hafnium oxide HfO2 (space group P2_1/c), monoclinic baddeleyite phase, a < b < c, β = 100°, strained along the (010) normal, all other strain components zero | r2SCAN | energy relative to the unstrained structure at 1.2% tensile strain: 2.2 meV/atom | energy relative to the unstrained structure at 3% tensile strain: 13.6 meV/atom | energy relative to the unstrained structure at 6% tensile strain: 50.7 meV/atom | energy relative to the unstrained structure at 7.5% tensile strain: 75.6 meV/atom | energy relative to the unstrained structure at 8.5% tensile strain: 93.6 meV/atom | energy relative to the unstrained structure at 9% tensile strain: 102.4 meV/atom
ordinary Si–Si bond in the vicinity of the Si(001)/Si4O5N2 interface, 1.0 Å into the Si from interface 1, total charge 0, reaction: Si-Si + H2O → Si-OH + H-Si | HSE06 + transition-state theory with a kT/h prefactor (remark: one path at one site in one model; not checked against measurements) | log10 of the ZPE-corrected forward rate constant in s⁻¹ at 125 °C: -12.3 | log10 of the ZPE-corrected forward rate constant in s⁻¹ at 400 °C: -1.7 | base-10 logarithm of the reverse rate constant (s⁻¹) including zero-point energy at 125 °C: -9.6 | base-10 logarithm of the reverse rate constant (s⁻¹) including zero-point energy at 400 °C: -0.2
an O vacancy in amorphous InGaZnO4 of low density (5.24 g/cm³), mean over O sites bonded to 1 In + 1 Ga + 2 Zn | r2SCAN (remark: a learned potential made the glass; not checked against measurements) | relative site energy versus the average O site (q = +2): -0.12 eV
surface reaction CH2C_ads → CHC_ads + H_ads on single-crystal Mo(110) | RPBE//rev-vdW-DF2 (remark: not checked against measurements) | reaction energy for separately adsorbed reactants and products: -0.88 eV
Nb(OH)2⁺ + O dissociation pathway of isolated NbO(OH)2⁺ | ωB97M-V//ωB97X-D3(BJ) (remark: not checked against measurements; unsure, as CCSD(T) disagrees) | ΔE of dissociation at 0 K: 6.44 eV
the second transition state in the aqueous cleavage of the Si-O bond of Si(CH3)3-OSi(OH)3 (a cluster model of a silylated oxide or low-k film) by OH⁻, 3 further explicit waters, etchant at 1 mol/L, associative path; at this point: Si-O breaks | B3LYP-D4/C-PCM | Si–O distance to the leaving group: 2.277 angstrom | magnitude of the unstable-mode frequency: 88 cm^-1
In2O3 (Ia-3) doped with gallium to 9.5×10²⁰ cm⁻³ (3.12% of the indium sites), ordered array of neutral impurities, 6 nearest-neighbor O, pure host's r2SCAN lattice, local symmetry -3, spin-orbit coupling neglected | LAK on r2SCAN geometries (remark: not checked against measurements; another form is close in energy, and other methods may prefer it) | conduction band velocity normalized to the undoped band's at the level one electron per dopant would reach (corrected for the dopant array's band folding): 1 | unfolded conduction-band spectral weight at the Fermi level expected for one electron per dopant: 100 % | Ga contribution to the conduction band at the energy reached by filling it with one electron per dopant: 1.4 % | wavefunction weight of the undoped conduction band on the replaced atom, at the nominal Fermi level for one electron per impurity atom: 1.8 %
gaseous HfF4(AsH3), name: (arsine)tetrafluorohafnium | B2GP-PLYP-D3(BJ)//ωB97X-D3(BJ) (remark: not checked against measurements) | vertical ionization potential: 11.47 eV | IP_ad (cation is a complex of weakly interacting fragments): 9.66 eV | electron affinity E(optimized neutral) − E(optimized anion): 0.27 eV | first VDE of the corresponding monoanion: 1.46 eV